Computed values

With r2SCAN-D4//ωB97X-D3(BJ), we obtain for the gas-phase ion-pair formation e⁻ + TaCl4(OiPr) → TaCl3(OiPr)⁺ + Cl⁻ + e⁻ (remark: not checked against measurements) a 0 K thermochemical threshold energy of 6.60 eV.
With r2SCAN-D4//ωB97X-D3(BJ), we obtain for the gas-phase ion-pair formation e⁻ + Pt(O2CH) → Pt⁺ + O2CH⁻ + e⁻ (remark: not checked against measurements; includes a large, rough spin-orbit shift) a 0 K thermochemical threshold energy of 8.99 eV.